| formula | symmetry | case | theory | remark | energy of substitution [eV] |
|---|---|---|---|---|---|
| chalcopyrite GaCuSe2 | I-42d | molybdenum incorporated on the gallium sublattice, 1 in every 8 substituted | SevenNet-l3i5+D3(BJ) (machine-learned potential) | - | 2.27 |
| Cu2HgSiS3Te | Cm | Ge substituting for Si, 1 in 4 | MACE-MPA-0 (machine-learned potential) | - | 0.56 |
| Ga2Se5 | I4/m | zinc incorporated on the gallium sublattice, 1 in every 8 substituted | DFT (r2SCAN) | - | 1.10 |
| ordered Zr0.5Ti0.5PtSi | Pmc2_1 | copper incorporated on the platinum sublattice (next to 2 Pt, 4 Si, 4 Ti and 2 Zr), 1 in every 8 substituted | DFT (LDA) | doubtful: it includes the strain energy of another functional's geometry | 1.55 |
| As2Se3 | C2/m | niobium incorporated on the arsenic sublattice (3-fold site), 1 in every 12 substituted | DFT (r2SCAN) | doubtful: it includes the strain energy of another functional's geometry | -0.92 |
| BiTaO4 | P-1 | Lu substituting for Bi (site 2 of 2), 1 in 4 | r2SCAN+rVV10 | - | -6.30 |
| Al4InYN6 | Cm | scandium incorporated on the aluminum sublattice (site 1 of 2), 1 in every 12 substituted | PET-OMAD-S (machine-learned potential) | - | -0.09 |
| NbLiO2 | P6_3/mmc | antimony incorporated on the lithium sublattice, 1 in every 8 substituted | DFT (LDA) | doubtful: it includes the strain energy of another functional's geometry | 8.28 |
| Zn2AcPN4 | I-42m | oxygen incorporated on the nitrogen sublattice, 1 in every 16 substituted | DFT (r2SCAN) | - | -1.16 |
| UAsTe | P4/nmm | bismuth incorporated on the tellurium sublattice, 1 in every 8 substituted | DFT (r2SCAN) | doubtful: it includes the strain energy of another functional's geometry | 1.89 |
| θ-Al2O3 | C2/m | scandium incorporated on the aluminum sublattice (6-fold site), 1 in every 24 substituted | DFT (r2SCAN) | - | -0.87 |
| GaPtCoTi | R3m | silicon incorporated on the gallium sublattice, 1 in every 8 substituted | DFT (r2SCAN) | - | 0.20 |
| delta-MoN | P6_3mc | scandium incorporated on the molybdenum sublattice (site 1 of 2), 1 in every 16 substituted | DFT-PBEsol | doubtful: a reported test of magnetic order or of stability may not show what is said of it | -2.13 |
| HfAsO4F | C2/m | chlorine incorporated on the oxygen sublattice (site 1 of 3), 1 in every 16 substituted | MACE-MPA-0 (machine-learned potential) | - | 2.59 |
| Ga6NP3As2 | Pm | zinc incorporated on the gallium sublattice (site 5 of 6), 1 in every 12 substituted | DFT (LDA) | doubtful: it includes the strain energy of another functional's geometry | 0.40 |
| C40 CrSi2 | P6222 | Ru substituting for Si, 1 in 18 | r2SCAN+rVV10 | - | 2.31 |
| WO3 | P4/nmm | platinum incorporated on the tungsten sublattice, 1 in every 8 substituted | hybrid DFT (HSE06) | doubtful: it includes the strain energy of another functional's geometry | 10.29 |
| Al2PSb | I-42d | Se substituting for Sb, 1 in 10 | hybrid DFT (HSE06) | doubtful: it includes the strain energy of another functional's geometry | 0.02 |
| Y6AsN2S2 | C2/m | scandium incorporated on the yttrium sublattice (site 1 of 2), 1 in every 24 substituted | hybrid DFT (HSE06) | doubtful: it includes the strain energy of another functional's geometry | 0.27 |
| Ge7S2Se3Te2 | Cm | bismuth incorporated on the tellurium sublattice (site 2 of 2), 1 in every 6 substituted | DFT-PBEsol | doubtful: it relaxed to a cell whose proportions differ from the given one's by over 8% | 1.02 |
| 1T-TiS2 | P-3m1 | Sb substituting for Ti, 1 in 9 | DFT (LDA) | doubtful: it includes the strain energy of another functional's geometry | 4.01 |
| KTaO3 | C2/m | Zr substituting for Ta, 1 in 6 | DFT-PBEsol | - | 1.21 |
| In4BSb5 | Cm | cadmium incorporated on the indium sublattice (site 1 of 2), 1 in every 12 substituted | DFT-PBEsol | - | 0.32 |
| Ru2Ba3NaO9 | P-3m1 | strontium incorporated on the barium sublattice (site 1 of 2), 1 in every 6 substituted | vdW-DF | doubtful: it includes the strain energy of another functional's geometry | 0.16 |